crystal & space group & case & functional & remark & formation energy [eV] \\
\hline
In$_3$Ga$_3$WO$_{12}$ & R3, rhombohedral & point defect $\mathrm{V_{Ga}}^{0}$, 38-atom supercell, referenced to the pure elements & hybrid DFT (HSE06) & - & 9.38 \\
BaGaAlS$_4$ & P4/nbm, tetragonal & point defect $\mathrm{Ga_{Al}}^{0}$, 28-atom supercell, referenced to the pure elements & DFT (LDA) & - & 1.05 \\
O6RuScSr2 & R-3 & point defect V_O^{0}, 30-atom cell, from the pure elements & hybrid DFT (HSE06) & not the ground state; doubtful: it includes the strain energy of another functional's geometry & 3.79 \\
Ta$_2$WSe$_4$Te$_2$ & P3m1, trigonal & point defect $\mathrm{V_{Se}}^{0}$ (site 3 of 4), 36-atom supercell, referenced to the pure elements & hybrid DFT (HSE06) & doubtful: it includes the strain energy of another functional's geometry & 2.11 \\
Cu$_8$Sb & I4/mmm, tetragonal & point defect $\mathrm{H_{i}}^{0}$, 27-atom supercell, Cu-rich conditions & MACE-MPA-0 (machine-learned potential) & - & 0.22 \\
Cd5Zn5S8Se2 & Cm & neutral S vacancy (site 4 of 8), 40-atom cell, from the pure elements & DFT-PBEsol & - & 2.56 \\
Mg$_4$PtCu & I422, tetragonal & point defect $\mathrm{Pt_{Cu}}^{0}$, 48-atom supercell, referenced to the pure elements & DFT-PBEsol & - & -1.59 \\
V$_4$InAlC$_2$ & P$\bar{6}$m2, hexagonal & point defect $\mathrm{Al_{V}}^{0}$ (site 2 of 2), 32-atom supercell, referenced to the pure elements & MACE-MPA-0 (machine-learned potential) & - & 1.62 \\
PdGeTe & P213 & neutral Pd-on-Ge antisite, 24-atom cell, from the pure elements & OFR2 & doubtful: it includes the strain energy of another functional's geometry & 1.06 \\
Hf$_2$TiGeO$_8$ & P2/m, monoclinic & point defect $\mathrm{V_{O}}^{0}$ (next to 1 Hf and 2 Ti), 24-atom supercell, referenced to the pure elements & DFT-PBEsol & - & 5.79 \\
InGa$_3$Se$_4$ & Pmm2, orthorhombic & point defect $\mathrm{V_{Se}}^{0}$ (site 1 of 4), 32-atom supercell, referenced to the pure elements & HSE06+D3(BJ) & doubtful: it includes the strain energy of another functional's geometry & 3.67 \\
HfZrCSb & P$\bar{3}$m1, trigonal & point defect $\mathrm{C_{i}}^{0}$, 32-atom supercell, referenced to the pure elements & PET-OMAD-S (machine-learned potential) & - & 2.16 \\
Pd$_4$CuSn & C2/m, monoclinic & point defect $\mathrm{V_{Cu}}^{0}$, 36-atom supercell, referenced to the pure elements & DFT-PBEsol & - & 1.17 \\
Sr$_3$YIr$_8$ & Cm, monoclinic & point defect $\mathrm{V_{Ir}}^{0}$ (site 3 of 4), 36-atom supercell, referenced to the pure elements & r2SCAN+SOC & doubtful: it includes the strain energy of another functional's geometry & 1.60 \\
MgTiIrRh & F$\bar{4}$3m, cubic & point defect $\mathrm{Rh_{Mg}}^{0}$, 32-atom supercell, referenced to the pure elements & SCAN+rVV10 & doubtful: it includes the strain energy of another functional's geometry & 2.64 \\
Ti6Cr2C3N5 & P1 & neutral C vacancy (site 2 of 3), 32-atom cell, from the pure elements & DFT (r2SCAN) & - & 1.23 \\